* Ba3TiS5 (#140), element: Ba: PBEsol, harmonic 1D u_rms (Ba, 298 K, PBEsol) 0.113 Å
* BaAgAs (P63/mmc), element: Ba: PBEsol, harmonic 1D u_rms (Ba, 298 K, PBEsol) 0.103 Å